Calculated properties

According to r2SCAN with spin–orbit coupling, electrons in LaTa3O9 (P21/m) has a Seebeck coefficient at 600 K and a carrier concentration of 1e+18 cm⁻³ of -644 μV K⁻¹, a Seebeck coefficient at 600 K and a carrier concentration of 1e+19 cm⁻³ of -447 μV K⁻¹, a Seebeck coefficient at 600 K and a carrier concentration of 1e+20 cm⁻³ of -258 μV K⁻¹ and a Seebeck coefficient at 600 K and a carrier concentration of 1e+21 cm⁻³ of -99 μV K⁻¹.
At the DFT (r2SCAN) level, Ga5O7(OH) (P63mc) shows an rms displacement of Ga along c at 298 K of 0.068 angstrom, a u$_{rms}$,⊥c(Ga, 298 K) of 0.059 angstrom, an rms displacement of O along c at 298 K of 0.074 angstrom, a u$_{rms}$,⊥c(O, 298 K) of 0.069 angstrom, an rms displacement of H along c at 298 K of 0.092 angstrom and a u$_{rms}$,⊥c(H, 298 K) of 0.193 angstrom.
At the hybrid DFT (HSE06) level, hole transport in VSmO$_4$ (I4$_1$/amd, tetragonal) shows a Seebeck coefficient at room temperature and a carrier concentration of 1e+18 cm⁻³ of 748 μV K⁻¹, a Seebeck coefficient at room temperature and a carrier concentration of 1e+19 cm⁻³ of 550 μV K⁻¹, a Seebeck coefficient at room temperature and a carrier concentration of 1e+20 cm⁻³ of 354 μV K⁻¹ and a Seebeck coefficient at room temperature and a carrier concentration of 1e+21 cm⁻³ of 177 μV K⁻¹.
At the DFT (r2SCAN) level, Zr2FePtBi2 (I-42d) (at 300 K) shows a cubic force at classical thermal amplitudes (% of harmonic) of 13, a 4ph percentage of the scattering rate of heat-carrying modes of 3 and a 100 × κ$_C$/(κ$_P$ + κ$_C$) of 2.
At the r2SCAN with spin–orbit coupling level, free carriers (electrons) in cinnabar (HgS) shows a Seebeck coefficient at 900 K and a carrier concentration of 1e+18 cm⁻³ of -578 μV K⁻¹, a Seebeck coefficient at 900 K and a carrier concentration of 1e+19 cm⁻³ of -381 μV K⁻¹, a Seebeck coefficient at 900 K and a carrier concentration of 1e+20 cm⁻³ of -200 μV K⁻¹ and a Seebeck coefficient at 900 K and a carrier concentration of 1e+21 cm⁻³ of -92 μV K⁻¹.
At the DFT (r2SCAN) level, HgZn3S4 (P-43m) shows an effective LO phonon energy ħω_LO of 32 meV.
At the r2SCAN+U and HSE06 level, Fe$_3$OF$_5$ (C2/m, monoclinic) shows a high-frequency relative permittivity of 2.91, an ionic part of the relative permittivity of 5.28, a real part of the refractive index of 1.71, a birefringence δ of 0.107, an optical reflectivity at photon energies below E$_g$ of 0.068 and an optical polarizability of 9.85 Å³ per formula unit.
At the DFT (r2SCAN) level, InMg$_3$Y$_4$ (R-3m, rhombohedral) shows a Drude plasma energy of 2.8 eV, a r.m.s. band velocity at the Fermi level of 0.30 ×10⁶ m/s, an electron–phonon coupling-weighted log-average phonon energy ħω_log of 13 meV, a coupling-weighted RMS phonon energy of 17 meV, an EPC constant λ × second moment of the phonon energy ⟨ω²⟩ of 86 meV² and a phonon energy at which the cumulative electron-phonon coupling λ(ω) reaches half its total of 13 meV.